trigonal Nb₄Se₇Te in P3m1, neutral tellurium antisite on the selenium site (Te_Se) (site 2 of 7), 36-atom supercell, elemental reference states
functional: PBE+D3(BJ)
formation energy: 0.63 eV